First-principles data

Within HSE06+SOC, Si0.8125Ge0.1875/Si0.0625Ge0.90625Sn0.03125 on Si(110) (remark: a layer has next to no gap) is found to have a calculated first layer's gap of 0.955 eV.